Calculated properties

r²SCAN predicts that Nb6 Ta5 Ti1 [Immm, #71] has an E_form of 0.0 eV per atom.
PBEsol predicts that Au3 Cu1 [P63/mmc, #194] has an E_form of 0.0 eV per atom. In experiments on Au3 Cu1 (phase not stated), the formation enthalpy is -16.1 kJ/mol, or -0.0417 eV/atom (298 K).